DFT results

crystal; symmetry; method; remark; ΔE_mix vs. I41/a PbWO4 and I41/a PbMoO4 [meV atom⁻¹]
WMoPb2O8; I-4; rSCAN; doubtful: it includes the strain energy of another functional's geometry; 0.166